Crystal & Space group & System & Theory & Remark & Result \\
\hline
SiC (silicon carbide) & P6_3mc & SSSF (3,1) on (0001), 4H polytype, Zhdanov notation read towards the Si face, 2% biaxial tensile strain in the plane & HSE06 on r2SCAN geometries & not checked against measurements & fault energy 13.6 mJ/m² \\
elementary step AlH(N(CH3)3)* → Al(N(CH3)3)* + H* over Co(0001) & - & - & harmonic transition-state theory on optB88-vdW//rev-vdW-DF2 & the same calculation in rev-vdW-DF2 missed its lab check on barriers & log10 of the backward rate constant in s⁻¹ (300 °C, per site at unit coverages) 11.7 \\
AlH(CH3)Br(a) → AlHBr(a) + CH3(a) at the Al-terminated Al3Ta(110) surface & - & - & optB88-vdW//rev-vdW-DF2 & this method puts whole depositions too far uphill & reaction energy (each species adsorbed separately) 0.69 eV \\
second transition state in the aqueous cleavage of the Si-O bond of Si(CH3)3-OSi(OH)3 (a cluster model of a silylated oxide or low-k film) by F⁻ & - & 3 further explicit waters, etchant at 1 mol/L, associative path; at this point: Si-O breaks & ωB97M-V/SMD//B3LYP-D4 & - & Si-O Wiberg bond order (bond to the leaving group) 0.23; intrinsic atomic orbital charge on the central Si 1.59 e; intrinsic atomic orbital charge on the leaving O -1.03 e \\
isolated slab of 6 cation layers cleaved from bulk rutile TiO2 (P42/mnm) along the (101) plane & - & 1 adsorbed NH3 per face in a 2×1 cell (50 Å²) & one-shot HSE06 on r2SCAN+rVV10 orbitals and geometries & not checked against measurements & surface energy (mean of both faces, relative to the crystal and free NH3 at 0 K) 0.71 J/m²; energy change from the bare film (per NH3 taken up, negative if favorable) -1.224 eV \\
the gas-phase reaction Si(NMe2)3(NEt2) → Si(NMe2)3 + NEt2 & - & - & ωB97M(2)//PBE0-D3(BJ) & not checked against measurements & bond dissociation enthalpy at 298 K 416.0 kJ/mol \\
α-cristobalite SiO2(101) with 4.9 single silanols per nm² & - & etch step (*O)2SiF2 + HCl(g) + H2O(g) → (*O)SiClF2 + *OH + H2O(g) (HCl breaking the Si-O back bond, with H2O as the proton's relay; once the site has reacted with 1 HF), 1.63 nm² cell & RPBE//r2SCAN+rVV10 & r2SCAN+rVV10 missed its lab check on barriers; a higher saddle may lie on the way; the saddle covers only a later part of the step; the saddle covers only part of the step & activation barrier (from the start of the path) 1.24 eV; transition-state energy (relative to the separated reactants) 0.89 eV; reverse barrier (from the adsorbed products) 0.51 eV \\
the Σ3 (111)[1-10] symmetric tilt grain boundary in CsCl-type NiAl & - & - & r2SCAN meta-GGA & not checked against measurements & work of separation 3.69 J/m² \\
amorphous InGaZnO_x (In/Ga/Zn molar ratio 2/1/1) & - & O atom (bonded to 2 In, 1 Ga and 1 Zn; 3.52 Å from the defect) at an O vacancy holding one H (charge +1; as H on metal; the missing O was bonded to 3 In and 1 Zn; nearest metals Zn at 1.9 Å, In at 2.1 Å, In at 2.5 Å, In at 2.6 Å and Zn at 3.5 Å) & r2SCAN meta-GGA & such values missed their lab check; a learned potential made the glass & quadrupole coupling C_Q of ¹⁷O 2.40 MHz; field-gradient asymmetry η 0.64 \\
GaAs (gallium arsenide) & F-43m & 90° Shockley partial dislocation, Burgers vector 1/6⟨112⟩, line along ⟨110⟩, glide plane (111), core structure: glide set, with the double-period reconstruction, dipole array with cores 20 Å apart & HSE06 on r2SCAN geometries & not checked against measurements & line energy (core, elastic and stacking fault parts, mean of the As and Ga cores) 0.558 eV/Å \\
gas-phase dissociative ionization e⁻ + GaF3(OMe2) → GaF3 + Me2O⁺ + 2 e⁻ & - & - & PBE0-D3(BJ)//ωB97X-D3(BJ) & not checked against measurements & thermochemical threshold energy at 0 K 10.82 eV \\
gaseous SF4Cl & - & name: chlorotetrafluorosulfur & ωB97X-D3(BJ) & - & zero-point energy 0.374 eV; lowest harmonic wavenumber 175 cm-1; highest harmonic wavenumber 888 cm-1 \\
SiO2-covered Si(110) & - & Si atom (bonded to 1 H at 1.58 Å, 1 O at 1.64 Å and 2 Si at 2.32 to 2.37 Å; bonded to the added H; 0.7 Å into the Si from the interface) at interstitial H (charge +1; 1.2 Å into the Si from the interface) in a stack & HSE06 ΔSCF & atoms' shifts narrowly missed their lab check; one small model of the interface; includes a wider rearrangement of the stack; the frozen core made Si's shifts 12% too large in test molecules & core-level Si 2p binding-energy shift (relative to the mean line inside the Si without the defect) 2.15 eV \\
clean (110)-oriented InP surface & - & reaction PH2C(CH3)3(g) → PHC(CH3)3* + H* (dissociative adsorption; PHC(CH3)3 goes to the In atom and H to the P atom) at two bonded surface atoms (bare In and bare P), periodic cell with a 1.47 nm² cross section & RPBE//r2SCAN+rVV10 & not checked against measurements & adsorption energy before reaction (negative if bound) -0.27 eV; reaction energy (from the separated reactants to the product) -0.04 eV \\
an extra Be atom in amorphous TaN & - & relaxed from the largest voids, mean over sites & r2SCAN meta-GGA & a learned potential made the glass & magnetic moment of Be (at the easiest hop's saddle) 0.0 μB; distance from Be to its nearest atom (at the easiest hop's saddle) 1.67 Å \\
SiH2I2 on hydroxylated h-La2O3(0001) (10.0 OH/nm²) & - & associative (non-dissociative) adsorption at 0.83 nm⁻² & r2SCAN+rVV10 & partly dissociated, with a bond stretched by over 18%; distant slab atoms move, so it may depend on the cell's size; one of several forms of this termination; the surface is metastable, as it has a lower form; at best metastable, as a reacted form is lower in r2SCAN+rVV10; a bond of the surface opens & net Bader charge on the adsorbate 0.05 e; vacuum level shift on adsorption 1.66 eV \\
Si0.5Ge0.5(100), with OH on each dimer's Si and H on its Ge, on alternate sides of the row & - & etch step (*Ge)(*GeH)(*Si)Si(OH) + H2O(g) → (*Ge)(*GeH)Si(OH)2 + *SiH (H2O breaking the Si-Si back bond), at the Si that starts bonded to O at 1.66, Si at 2.36, Ge at 2.40 and Ge at 2.47 Å, whose 2.36 Å bond breaks, 1.22 nm² cell & HSE06-D3(BJ)//r2SCAN+rVV10 & r2SCAN+rVV10 missed its lab check on barriers; one random arrangement of the alloy & activation barrier (from the adsorbed state) 1.70 eV; transition-state energy (relative to the separated reactants) 1.05 eV; reverse barrier 1.50 eV \\
gas-phase reaction CHCF → CCF + H & - & - & a collision-limit estimate on PBE0-D3(BJ) with Lindemann falloff & not checked against measurements & log10 of an upper bound on the rate constant in s⁻¹ (300 °C, in 100 Pa of N2) -35.8 \\
the first transition state in the aqueous cleavage of the Si-N bond of Si(OH)3-NHSiH3 (a cluster model of silicon nitride) by water (helped by H2PO4⁻) & - & 3 further explicit waters, etchant at 1 mol/L, associative path; at this point: Si-O forms & ωB97M-V/SMD//B3LYP-D4 & - & Si-N Wiberg bond order (bond to the leaving group) 0.47; intrinsic atomic orbital charge on the central Si 1.87 e; intrinsic atomic orbital charge on the leaving N -0.95 e; Si-O Wiberg bond order (forming bond) 0.23 \\
gaseous AuF2 & - & name: gold difluoride & ωB97M-V//ωB97X-D3(BJ) & - & Au 5d share of the extra electron's orbital in the relaxed anion 48 %; Au 6s share of the extra electron's orbital in the relaxed anion 40 %; F 2p share of the extra electron's orbital in the relaxed anion 10 %; root-mean-square radius of the extra electron's orbital in the relaxed anion 1.4 Å \\
gaseous IrBr(CO)3 & - & name: bromotricarbonyliridium & ωB97M-V//ωB97X-D3(BJ) & - & ground-state spin multiplicity 1 \\
amorphous ternary oxide containing gallium and zinc in a mole ratio of 1 to 2 & - & O atom (bonded to 1 Ga and 2 Zn; to 1 Ga and 3 Zn without the defect; 3.08 Å from the defect) at an O vacancy (charge +2; the missing O was bonded to 2 Ga and 2 Zn; nearest metals Ga at 2.1 Å, Zn at 2.4 Å, Zn at 2.8 Å, Ga at 3.0 Å and Zn at 3.4 Å) & r2SCAN meta-GGA & not checked against measurements; a learned potential made the glass; includes a lasting rearrangement of the glass; without the cell's charged background, about 0.2 eV higher per unit of positive charge; with the core hole its sign may differ & initial-state O 1s binding-energy shift (relative to its element's mean in the defect-free film) 0.00 eV; initial-state O 1s binding-energy shift (relative to the same atom without the defect) -0.18 eV \\
reaction MoH2Cp2* → MoHCp2* + H* on Si-terminated Mo3Si(110) & - & - & RPBE//rev-vdW-DF2 & the reactant is unbound in this method, so this means little & activation barrier from the adsorbed reactant 0.25 eV \\
gas-phase dissociative ionization e⁻ + SnH2(NMe3) → SnH(NMe3)⁺ + H + 2 e⁻ & - & - & ωB97M-V//ωB97X-D3(BJ) & not checked against measurements & thermochemical threshold energy at 0 K 8.61 eV \\
w-GaN:Y with Y at 33.3% of cation sites & - & +2% biaxially strained (0001) film, disorder represented by a single Ga32Y16N48 SQS, concerted polarization flip through the flat-layered hexagonal structure & DFT (PBEsol) & not checked against measurements & switching barrier 231.7 meV per formula unit; energy of the reversed state relative to the start, with the dopants left in place -0.2 meV per formula unit \\
Pt & Fm-3m & B migration by the interstitial mechanism & RPBE on rescaled r2SCAN geometries & the same calculation in r2SCAN missed its lab check on diffusivities; run without spin, though r2SCAN would give the crystal moments & migration barrier for diffusion in three dimensions (without zero-point energy) 1.16 eV; migration barrier for diffusion in three dimensions (with zero-point energy from r2SCAN) 1.15 eV \\
C2H2 adsorbed on Si/Ti-terminated Ti5Si3(0001) & - & - & rev-vdW-DF2 & the program warned about an electronic state & zero-point energy change on adsorption 0.07 eV; net Bader charge on the adsorbate -1.69 e; work function change on adsorption (one adsorbate per 1.44 nm²) -0.19 eV; highest harmonic wavenumber of the adsorbate 2996 cm-1 \\
a-SiO2/a-InGaZnO4 interface with a nearby oxygen vacancy & - & 0.1 Å into the amorphous SiO2 from interface 2, total charge +1, reaction: H in the O vacancy → the vacancy + H on a nearby anion & HISS + transition-state theory with a kT/h prefactor & one path at one site in one model; may include a change elsewhere in the stack; not checked against measurements & log10 of the zero-point-corrected forward rate per second (at 125 °C) -13.1; log10 of the zero-point-corrected forward rate per second (at 400 °C) -2.2; log10 of the zero-point-corrected reverse rate per second (at 125 °C) -2.5; log10 of the zero-point-corrected reverse rate per second (at 400 °C) 4.1 \\
reaction Sc(MeCp)* + H* → Sc* + MeCpH* on Al/Sc-terminated Al3Sc(111) & - & MeCpH: 1-methylcyclopentadiene & r2SCAN+rVV10//rev-vdW-DF2 & the same calculation in rev-vdW-DF2 missed its lab check; only an estimate, as no saddle converged & activation barrier from the separately adsorbed reactants 2.94 eV \\
rutile tin dioxide & P4_2/mnm & Mg on the Sn site (Mg_Sn), charge -1, spin 1/2, about Cs symmetry, nucleus: Mg with 6 O at 2.02 to 2.20 Å, part of the defect, 2.2 Å from the atom with the most spin & r2SCAN on HSE06 geometries & the isotropic part lacks core polarization & isotropic ²⁵Mg hyperfine coupling a 1.59 MHz; axial ²⁵Mg hyperfine coupling b (A∥ = a + 2b) -0.16 MHz \\
rock-salt MgO & - & (001) film at -2% biaxial strain, space group I4/mmm, pseudocubic axes a ≤ b, single domain at 0 K and fixed strain & r2SCAN+rVV10 with PBEsol's Born charges and ε∞ & not checked against measurements; r2SCAN+rVV10 misses the rise in permittivity seen in real (Be,Mg)O films & mean static permittivity 9.07; static permittivity normal to the film 11.7; static permittivity along a 7.78; static permittivity along b 7.78; static permittivity along c 11.7 \\
tetragonal polymorph of Hf0.5Zr0.5O2 (P42/nmc) with cerium replacing 25% of the host cations & - & fully relaxed, single Hf12Zr12Ce8O64 SQS & r2SCAN meta-GGA & the same calculation in r2SCAN+rVV10 missed its lab check; the tetragonal cell has distorted in this method & energy relative to the polar Pca21 phase 4.6 meV per formula unit \\